r2SCAN+U gives Br1 Cl3 Pu1 Rb1 (space group C2/m) a heat of formation of -2.3 eV per atom. DFT (r2SCAN) predicts that I1 K2 Na2 O6 (space group C2/m) has a heat of formation of -1.2 eV per atom. DFT (r2SCAN) gives S1 Si2 Ti6 (space group P-62m) a heat of formation of -0.9 eV per atom. DFT (r2SCAN) predicts that ordered In0.5Ga4.5Sn (space group P4/mmm) has a heat of formation of 0.2 eV per atom. DFT (r2SCAN) gives Al2 La1 Pt4 Zn1 (space group R-3m) a heat of formation of -1.0 eV per atom. r2SCAN+U+rVV10 predicts that Co2 Mn1 O6 (space group Cmce) has a heat of formation of -1.1 eV per atom. DFT (r2SCAN) gives Co1 Ir1 Ni2 (space group Cm) a heat of formation of 0.0 eV per atom. DFT (r2SCAN) gives Au1 Ga1 Sc2 (space group P4/mmm) a heat of formation of -0.7 eV per atom. DFT (r2SCAN) predicts that As1 Ir1 O1 Y1 (space group P4/nmm) has a heat of formation of -2.0 eV per atom. DFT (r2SCAN) gives FeCoPt (space group P63/mmc) a heat of formation of -0.2 eV per atom. DFT (r2SCAN) gives Ba4 Ir3 Lu1 O12 (space group R-3m) a heat of formation of -2.2 eV per atom. DFT (r2SCAN) gives Sc6Ni5Ir (space group Cmmm) a heat of formation of -0.6 eV per atom. r2SCAN+rVV10 gives Cl8 Mg1 Tl6 (space group Fm-3m) a heat of formation of -1.4 eV per atom. DFT (r2SCAN) predicts that Fe2 In1 La1 (space group Pmma) has a heat of formation of -0.2 eV per atom. r2SCAN+rVV10 gives C1 Ta4 Te8 (space group Pbam) a heat of formation of -0.4 eV per atom. DFT (r2SCAN) predicts that LiLuOSe (space group P4/nmm) has a heat of formation of -2.6 eV per atom. r2SCAN+rVV10 gives Ag1 Cl6 Rb4 (space group P4/mnc) a heat of formation of -1.8 eV per atom. DFT (r2SCAN) predicts that In1 Li4 S8 Sc3 (space group R-3m) has a heat of formation of -1.8 eV per atom. r2SCAN+rVV10 gives Au1 Bi2 Y1 (space group I4/mmm) a heat of formation of -0.6 eV per atom. DFT (r2SCAN) predicts that La4NiZn (space group P21/m) has a heat of formation of -0.2 eV per atom. r2SCAN+U predicts that Cd1 F6 Sn1 V1 (space group P-31c) has a heat of formation of -2.6 eV per atom. DFT (r2SCAN) gives Mn1 Pt12 Zn3 (space group P4/mmm) a heat of formation of -0.4 eV per atom. DFT (r2SCAN) gives Na1 O8 Rb1 Re2 (space group C2/m) a heat of formation of -2.0 eV per atom. r2SCAN+rVV10 predicts that KTlIn2Br4 (space group P2/m) has a heat of formation of -1.1 eV per atom.